## Si<sub>3</sub>N<sub>4</sub>(0001) (β phase, NH<sub>2</sub>: 6.0 nm⁻², NH: 6.0 nm⁻²), surface N atom (bonded to 2 H, and to C of the adsorbate; donating an H bond to N; 0.8 Å above the adsorbate-free surface's top heavy atom) beside reacted CO (turned into CH2NO (with NH2 from the slab, on Si)), surface coverage 0.67 nm⁻²
r²SCAN on r²SCAN+rVV10 geometries results
remark: other products may be lower
Bader effective charge of nitrogen in the ground state: -1.33 e
Q<sub>Bader</sub> of N (final state, incl. core-hole charge): -1.34 e

## wurtzite AlN (P63mc), C on Al's site, charge -1, atom: N with 1 C at 1.59 Å and 3 Al at 1.91 to 1.93 Å, 1.6 Å from the defect
r²SCAN results
ground-state partial charge on nitrogen from Bader analysis: -1.92 e
Δq<sub>Bader</sub>(N) relative to the pristine bulk: 0.48 e

## hexagonal GaN, complex formed by As incorporated on the N sublattice and interstitial Ga, charge +1, atom: N with 4 Ga at 1.97 Å, 2.8 Å from the defect
r²SCAN results
ground-state partial charge on nitrogen from Bader analysis: -1.62 e
Δq<sub>Bader</sub>(N) relative to the pristine bulk: -0.01 e

## non-crystalline SiO<sub>2</sub> carrying 4.1 OH per nm² of surface, N atom (in C3H9HfNO; bonded to 2 C and Hf) of the adsorbed product of the step (O)2Hf(NEtMe)2* + H2O → (O)2Hf(NEtMe)(OH)* + HNEtMe (earlier: Hf(NEtMe)4 binds at O-H and loses NEtMe as HNEtMe, then the grafted group loses NEtMe as HNEtMe to another O-H), surface coverage 0.69 nm⁻²
r²SCAN on r²SCAN+rVV10 geometries results
remark: one small patch, and a learned potential made the glass; the surface is metastable, as it has a lower form; the product may have lower forms
Bader effective charge of nitrogen in the ground state: -1.30 e
Q<sub>Bader</sub> of N (final state, incl. core-hole charge): -1.19 e
core-hole-induced increase in the adsorbate's Bader electron count (overestimates CT): 0.15